First-principles data

| crystal | symmetry | system | functional | remark | result |
|---|---|---|---|---|---|
| Y2Pt6B | Fm-3m | - | PET-MAD-S 1.6 (machine-learned potential) | - | lowest zone-center optical phonon frequency (negative if imaginary) 66.90 1/cm |
| alpha-mercuric sulfide | - | -0.75% (11-20) biaxial strain | rev-vdW-DF2 | - | energy relative to the unstrained structure 0.420 meV per atom; half-trace of the in-plane stress tensor (compression negative) -0.365 GPa |
| rhombohedral Cd3Sn2SSe4 | R3m | - | MACE-MPA-0 (machine-learned potential) | - | formation energy -0.47 eV atom⁻¹ |
| TaW2S6 | Cm | -0.8% uniaxial strain along [010] | rev-vdW-DF2 | - | mean density of states in a window of roughly ±0.2 eV centred on E_F 0.330 states/eV per atom; energy relative to the unstrained structure 0.849 meV per atom; applied uniaxial stress (σ > 0 for tension) -1.729 GPa |
| hexagonal W2GaC | P63/mmc | - | hybrid DFT (HSE06) | - | lowest zone-center optical phonon frequency (negative if imaginary) 59.03 1/cm |
| orthorhombic Mg2VPN4 | Fmm2 | - | MACE-MPA-0 (machine-learned potential) | - | B_0 145 GPa |
| orthorhombic Hf7AlC2N2 | Pmm2 | - | SCAN | - | mean density of states in a window of roughly ±0.4 eV centred on E_F 0.462 states/eV per atom |
| trigonal NbSn2S5Se | P3m1 | - | hybrid DFT (HSE06) | - | calculated electronic band gap 0.00 eV |
| rhombohedral HfPd4Ga3 | R-3m | - | PET-OMAD-S (machine-learned potential) | - | lowest zone-center optical phonon frequency (negative if imaginary) 58.60 1/cm |
| CsH | Pm-3m | - | DFT (PBEsol) | - | directional harmonic mean hole mass ⟨1/m_h*⟩⁻¹ 0.381 m_e |
| Ta5Rh4Co | P4/mmm | - | PET-OMat-S (machine-learned potential) | - | C44 91.32 GPa; polycrystalline Poisson's ratio ν (Hill average) 0.364; polycrystalline P-wave velocity 4.606 km/s; transverse elastic wave velocity in the polycrystal 2.129 km/s; θ_D from elastic constants 285.9 K |
| monoclinic Cu2HgPbS3Se | Cm | - | DFT (PBEsol) | - | mean density of states in a window of roughly ±0.4 eV centred on E_F 0.373 states/eV per atom |
| triclinic ZnInGaSe3Te | P1 | - | PET-OMAD-S (machine-learned potential) | - | volume 26.8 Å^3/atom |
| C12H8N2O4 | P-1 | at 4 GPa | r²SCAN+D3(BJ) | doubtful | effective mass of electrons 1.16 m_e |
| K2SiBr6 | I4/m | - | DFT-LDA | - | effective mass of electrons 0.45 m_e |
| trigonal Nb2CoNi2Si4 | P3m1 | - | DFT (PBEsol) | - | mean density of states in a window of roughly ±0.2 eV centred on E_F 0.750 states/eV per atom; modulus of rigidity (Hill average) 56.95 GPa; Young's modulus E in the Hill approximation 154.3 GPa; C11 242.3 GPa; C12 143.6 GPa; C13 141.5 GPa |